Calculated properties

Crystal & Symmetry & Theory & Remark & Result \\
\hline
Sr₂O(CN₂) & No. 15 & the Bethe-Salpeter equation for an X-ray absorption spectrum (on r²SCAN's bands) & - & C K-edge XANES first-peak cross section (BSE) 12.6 Mb \\
Ga₂GeTe & No. 122 & r²SCAN's bands fitted to HSE06's (with spin-orbit coupling) & - & band-gap energy of the bands employed, from HSE06 with spin-orbit coupling (SOC) 0.90 eV \\
RuSi₂ & No. 64 & DFT (PBEsol) & - & B_0 200 GPa \\
La₄BiTe₇(112) slab & No. 115 & r²SCAN+rVV10 & - & vacuum work function 4.05 eV \\
TiTaRu2 & Fm-3m & Eliashberg theory (on r²SCAN's linear response, with PBEsol's spin-orbit correction) & - & linear specific heat coefficient γ_el (r2SCAN, incl. any SOC correction) 11.22 mJ/(mol K²); anisotropic Eliashberg T_c (r2SCAN, with any spin-orbit correction) 6.8 K; EPC constant λ (r2SCAN, SOC-corrected where applicable) 0.77; r2SCAN-based isotropic Migdal–Eliashberg critical temperature corrected for spin-orbit interaction where applicable 6.6 K; r2SCAN pairing gap variation over the Fermi surface, with spin-orbit correction if any 62 %; clean-limit London penetration depth (r2SCAN, with any spin-orbit correction) 57 nm \\
NdPO₄ & No. 180 & HSE06 hybrid DFT & 4f levels left out & calculated band gap 7.03 eV \\
YTeSe & No. 12 & r²SCAN+rVV10 & - & atomic volume 30.7 Å^3/atom \\
Li₂HgTl(103) slab & No. 123 & r²SCAN+rVV10 & - & surface energy per unit area 0.71 J/m² \\